- the reaction cyclo[CCCH2CH2CCCHCH]* → CCH2CH2CCCHCHC* on Ru(0001): harmonic transition-state theory on RPBE//rev-vdW-DF2 log10 of the forward rate coefficient in s⁻¹ at 200 °C 7.6, log10 of the forward rate coefficient in s⁻¹ at 300 °C 8.6, log10 of the forward rate coefficient in s⁻¹ at 400 °C 9.2, common logarithm of the rate constant of the back reaction in s⁻¹ at 300 °C 0.5
- reaction Zn(Me-amd)* → Zn* + Me-amd* on Ir(111), Me-amd: N,N'-dimethylacetamidinate: harmonic transition-state theory on RPBE//rev-vdW-DF2 (remark: no saddle was found on the path) log10 of the forward rate coefficient in s⁻¹ at 200 °C 13.0, log10 of the forward rate coefficient in s⁻¹ at 300 °C 13.1, log10 of the forward rate coefficient in s⁻¹ at 400 °C 13.1, log10 of the backward rate constant in site⁻¹ s⁻¹ at 300 °C and unit coverages 8.6
- Al(CH3CH(CH2)CH3)2Cl* decomposition to Al(CH3CH(CH2)CH3)Cl* and CH3CH(CH2)CH3* on the Al-terminated (110) surface of Al3Ti: harmonic transition-state theory on RPBE//rev-vdW-DF2 (remark: the saddle has no imaginary mode on a rigid slab) log10 of the forward rate coefficient in s⁻¹ at 200 °C 11.1, log10 of the forward rate coefficient in s⁻¹ at 300 °C 11.3, log10 of the forward rate coefficient in s⁻¹ at 400 °C 11.5, log10 of the backward rate constant in site⁻¹ s⁻¹ at 300 °C and unit coverages 6.1, log10 of the reactive uptake coefficient per gas-surface collision at T = 300 °C -8.0
- elementary step HCO* + * → CO* + H* on C54-TiSi2(111) with Si termination: harmonic transition-state theory on optB88-vdW//rev-vdW-DF2 (remark: the same calculation in rev-vdW-DF2 missed its lab check on barriers; no saddle was found on the path) log10 of the forward rate coefficient in s⁻¹ at 200 °C 6.7, log10 of the forward rate coefficient in s⁻¹ at 300 °C 8.1, log10 of the forward rate coefficient in s⁻¹ at 400 °C 9.1, log10 of the backward rate constant in site⁻¹ s⁻¹ at 300 °C and unit coverages 4.9
- the reaction NH2NH* → NH2N* + H* on N-terminated ε-TaN(10-11): harmonic transition-state theory on rev-vdW-DF2 (remark: this method missed its lab check on barriers) log10 of the forward rate coefficient in s⁻¹ at 200 °C 5.4, log10 of the forward rate coefficient in s⁻¹ at 300 °C 6.8, log10 of the forward rate coefficient in s⁻¹ at 400 °C 7.7, log10 of the backward rate constant in site⁻¹ s⁻¹ at 300 °C and unit coverages -1.4
- the reaction BN* → B* + N* on Si-terminated PtSi(011) (axes b < a < c): harmonic transition-state theory on optB88-vdW//rev-vdW-DF2 (remark: the same calculation in rev-vdW-DF2 missed its lab check on barriers; the surface itself rearranges; the barrier may be far too high, as the path may not begin at the reactant's lowest pose) log10 of the forward rate coefficient in s⁻¹ at 200 °C -14.6, log10 of the forward rate coefficient in s⁻¹ at 300 °C -9.8, log10 of the forward rate coefficient in s⁻¹ at 400 °C -6.5
- the reaction CHNH* → CH* + NH* on Ni-terminated δ-Ni2Si(100) (axes b < a < c): harmonic transition-state theory on r2SCAN+rVV10//rev-vdW-DF2 (remark: the same calculation in rev-vdW-DF2 missed its lab check on barriers) log10 of the forward rate coefficient in s⁻¹ at 200 °C -0.8, log10 of the forward rate coefficient in s⁻¹ at 300 °C 1.6, log10 of the forward rate coefficient in s⁻¹ at 400 °C 3.4, log10 of the backward rate constant in site⁻¹ s⁻¹ at 300 °C and unit coverages 4.8
- loss of one H atom from adsorbed CH3CH(CH3)NCHCH3 to the surface, forming CH3CH(CH3)NCCH3* and H*, on Al-terminated CuAl2(001) (θ phase): harmonic transition-state theory on RPBE//rev-vdW-DF2 log10 of the forward rate coefficient in s⁻¹ at 200 °C 4.6, log10 of the forward rate coefficient in s⁻¹ at 300 °C 6.2, log10 of the forward rate coefficient in s⁻¹ at 400 °C 7.4, log10 of the backward rate constant in site⁻¹ s⁻¹ at 300 °C and unit coverages 9.8, log10 of the reactive uptake coefficient per gas-surface collision at T = 300 °C -5.6